VCo₃N (Pm-3m) by SevenNet-l3i5 (machine-learned potential) => bulk modulus 219 GPa
D022 VPd3 (I4/mmm), +1.2% biaxial strain in the (001) plane by revPBE => density of states within about 0.2 eV of the Fermi level 0.809 states/eV per atom, mean Fermi velocity 2.996 10⁵ m/s, spin polarisation near the Fermi level 44.05 %, largest spin moment on one atom 0.877 μB
In₃Ga₂AlP₆ (Cm) by PBE => electron effective mass 0.10 electron masses
In₈AsPSb₆ (Imm2), +1.5% uniaxial strain along [100] by r2SCAN => energy relative to the unstrained cell 1.289 meV/atom, uniaxial stress, positive in tension 0.856 GPa
TaNbMo₂ (C2/m) by PET-OMat-S (machine-learned potential) => volume 17 Å³ per atom
Sc3In2N5 (I4/mmm) by PBEsol (remark: without LO-TO splitting) => highest zone-center phonon 622 cm⁻¹
CoZn (P-6m2), +0.75% biaxial strain in the (0001) plane by CHGNet 0.3.0 (machine-learned potential) => lowest optical phonon at the zone centre (negative if imaginary) 120.6 cm⁻¹
TaW₂Nb₂ (I4/mmm) by LDA => volume 16 Å³ per atom
AuCoSe₂ (Amm2) by PBE (remark: doubtful) => formation energy 0.3 eV per atom
La₂Cu₂Ag (P4/mbm) by PBE => density 7.171 g/cm³, mean distance to the nearest neighbour 2.835 Å, lattice constant a 7.738 Å, lattice constant c 3.966 Å, mean distance from the Ag site to its 12 nearest neighbours 3.346 Å
NiAl3 (I4/mmm) by PBEsol => resistivity times mean free path, ρλ (in the basal plane) 7.114 10⁻¹⁶ Ω m², resistivity times mean free path, ρλ (along c) 7.617 10⁻¹⁶ Ω m²
TiSn2S6, sheet, -1.5% biaxial strain in its plane by PBEsol => calculated smallest direct gap 0.803 eV
Cd₂B₂O₅ (P-1) by HSE06@PBE => calculated smallest direct gap 4.108 eV
NaGdTe₂ (Fd-3m) by PBE+U => calculated gap between filled and empty bands at the mesh's k-points, which can be wider than the band gap (0 if under 0.1 eV) 0.92 eV
MoMn (P4/mmm) by PBE (remark: doubtful: it includes the strain energy of another functional's geometry) => formation energy 0.1 eV per atom
Ti₃WAl₈ (Amm2) by SevenNet-0 (machine-learned potential) => bulk modulus 105 GPa
L10 NiAu, spins alternating (001) planes by r²SCAN+rVV10 (remark: doubtful: it includes the strain energy of another functional's geometry) => energy relative to the ferromagnetic start 24.68 meV per Ni atom
SrPbPBr (Pmm2), on the lattice of BaPbPBr by HSE06 => calculated band gap 0.7 eV
Ga₄AlAs₅ (Imm2), -2.25% uniaxial strain along [100], other dimensions held by revPBE+D3(BJ) => calculated smallest direct gap 0.807 eV; vs experiment: Al0.2Ga0.8As (alloy, F-43m): band gap 1.76 eV (film, low temperature, -400 mV bias, photocurrent onset)
InGaO₂ (P6₃/mmc) by r²SCAN+D3(BJ) => calculated band gap 0.0 eV
CdSnSb₂ (R3m) by PBE => bulk modulus 35 GPa
Ge3C2 (Imm2), at 4 GPa by GFN1-xTB (tight binding) => volume 14 Å³ per atom
SrCaZr₂O₆ (Imm2) by rigid-ion Morse (force field) => volume 14 Å³ per atom
ZrTe₂ (Pa-3) by LDA => energy relative to the Cmce structure 292.8 meV/atom
B12PbSi (P4/mmm) by LDA (remark: doubtful) => electron effective mass 0.30 electron masses
Zr5CN4 (R-3m), at 2 GPa by PBEsol => lattice constant a 3.234 Å, lattice constant c 39.49 Å, density 7.302 g/cm³, mean distance to the nearest neighbour 2.276 Å, shortest distance from N to its first shell of neighbours 2.269 Å, longest distance from N to its first shell of neighbours 2.314 Å
Sr₂ZrSnO₆ (I4/m) by PBE => calculated smallest direct gap 3.591 eV
VPt3 (Pm-3m) by PBEsol (remark: without LO-TO splitting) => highest zone-center phonon 187 cm⁻¹
MgSn₃O₄ (Pm) by PBEsol => mean distance from the Sn site to its 4 nearest neighbours 2.390 Å
AlB₃N₂As₂ (Pmm2) by rVV10 => lowest optical phonon at the zone centre (negative if imaginary) -207.0 cm⁻¹
PbSnO₂Te (I4mm) by MACE-MPA-0 (machine-learned potential) => volume 21 Å³ per atom
H2CdGeO4 (Pm) by MACE-MPA-0 (machine-learned potential) => lowest optical phonon at the zone centre (negative if imaginary) 106.4 cm⁻¹